{"compound": "Ge", "space_group": "Fd-3m", "system": "ordered alloy with Be on 1 of 16 Ge sites, neutral Ge15Be cell of symmetry F-43m, in shear on (111) along [11-2], other stresses relaxed", "method": "r²SCAN", "strain normal to the plane (at 1.4% shear strain) [%]": 0.0, "strain normal to the plane (at 3.5% shear strain) [%]": 0.0, "strain normal to the plane (at 7% shear strain) [%]": -0.1, "strain normal to the plane (at 10.5% shear strain) [%]": -0.3, "strain normal to the plane (at 14% shear strain) [%]": -0.4, "strain normal to the plane (at 17.5% shear strain) [%]": -0.4}
{"compound": "cubic Ru", "space_group": "Fm-3m, cubic", "system": "in shear on (001) along [100], other stresses relaxed", "method": "r²SCAN", "remark": "past the first instability in r2SCAN", "strain normal to the plane (at 22.8% shear strain) [%]": 7.1, "strain normal to the plane (at 23.6% shear strain) [%]": 7.7, "strain normal to the plane (at 24.5% shear strain) [%]": 8.4}
{"compound": "Ru2Al3", "space_group": "I4/mmm", "system": "Os2Al3-type structure, in shear on (010) along [100], other stresses relaxed", "method": "r²SCAN", "strain normal to the plane (at 1.4% shear strain) [%]": 0.0, "strain normal to the plane (at 3.5% shear strain) [%]": 0.1, "strain normal to the plane (at 7% shear strain) [%]": 0.3, "strain normal to the plane (at 10.5% shear strain) [%]": 0.6, "strain normal to the plane (at 14% shear strain) [%]": 1.1, "strain normal to the plane (at 17.5% shear strain) [%]": 1.6}
{"compound": "RuSi", "space_group": "Pm-3m", "system": "in shear on (001) along [100], other stresses relaxed", "method": "r²SCAN", "strain normal to the plane (at 1.4% shear strain) [%]": 0.0, "strain normal to the plane (at 3.5% shear strain) [%]": 0.0, "strain normal to the plane (at 7% shear strain) [%]": 0.1, "strain normal to the plane (at 10.5% shear strain) [%]": 0.3}